Computed values

At the rVV10 level, SnTeS4 (space group C2/m) shows a volume of 24.4 Å³/atom.